Computed values

crystal; symmetry; system; experimental value; functional; computed band gap [eV]
thortveitite-type In2O7Si2; -; -; -; B3LYP; 5.03
titanium nickel silicide (TiNiSi2); -; thin film exposing the (100) face, about 11 Å thick (on the ordered crystal's own axes), with Ta for the outermost Ti; -; rev-vdW-DF2; 0.00
AsGa2Sb; Pmn21; (100) surface plane, 6.2 Å film; bulk GaAs0.5Sb0.5 (alloy, F-43m): band gap 0.81 eV; HSE06; 0.67
Pd2AuSi4; R-3m; -; -; HSE06; 0.00
Nb2Co2In intermetallic; P4/mbm; -; -; r²SCAN; 0.00
Ba2MgO6S; Fm-3m; -; -; r²SCAN; 2.05
CaAlSiH; P3m1; (11-20) surface, 10.3 Å film; -; PBEsol; 0.36
AlGePSr2; P21/m; (010) surface plane, 4.2 Å film; -; HSE06; 0.76